Formula; Symmetry; Case; Functional; Remark; Surface energy [J/m²]
NaCl-type MnTe; -; (3 1 1) surface; r2SCAN meta-GGA; perhaps lowered by a distortion; 0.38
Mo5Nb; No. 65; (0 1 1) surface; r2SCAN meta-GGA; -; 3.19
ordered Ba1.5Sr0.5SnO3; No. 164; (0001) surface; r2SCAN meta-GGA; may be polar; 0.99
NaScTe2; R-3m; (10-14) surface; r2SCAN meta-GGA; -; 0.31
HfSi2O6; No. 15; (1 1 -1) surface; r2SCAN meta-GGA; -; 1.07
InCa2; No. 62; (1 0 0) surface; r2SCAN meta-GGA; perhaps lowered by a distortion; 0.71
Au3Rh3Sc2; No. 47; (1 1 2) surface; r2SCAN meta-GGA; -; 1.66
Au2RhIn; P4/mmm; (001) surface; r2SCAN meta-GGA; -; 1.06
Fe4Ta4Si7; No. 139; (1 0 0) surface; r2SCAN meta-GGA; -; 2.11
A15 Mo3Si; No. 223; (1 1 1) surface; r2SCAN meta-GGA; -; 3.05
kosmochlor (CrNaSi2O6); -; (1 0 0) surface; r2SCAN+U; -; 1.41
InFe2AgTe4; No. 121; (1 1 2) surface; r2SCAN+rVV10; -; 0.44
NiAs-type MnSe; -; (20-21) surface; r2SCAN meta-GGA; -; 0.60
V2ScO4; No. 141; (0 0 1) surface; r2SCAN meta-GGA; -; 1.83
MnTa4S8; P63/mmc; (0001) surface, another cut; r2SCAN meta-GGA; -; 0.52
In4Nd3Li2; No. 12; (2 0 -1) surface; r2SCAN meta-GGA; -; 0.88
TiBaN2; No. 129; (0 0 1) surface; r2SCAN meta-GGA; -; 0.41
AlAsO4; No. 109; (1 0 0) surface; r2SCAN meta-GGA; -; 1.05
V2SrO6; No. 62; (0 1 1) surface; r2SCAN+U; -; 0.64
Al2PtLi; No. 225; (3 3 1) surface; DFT (PBEsol); -; 1.37
Al2CoHo; No. 63; (1 3 0) surface, NM calculation; r2SCAN meta-GGA; -; 1.53
Au7NaRb2; No. 65; (2 0 1) surface; r2SCAN meta-GGA; -; 0.46
FeLi3Si2O7; No. 4; (0 0 1) surface; r2SCAN meta-GGA; -; 0.83
GaHf2; No. 140; (3 1 2) surface; r2SCAN meta-GGA; -; 2.02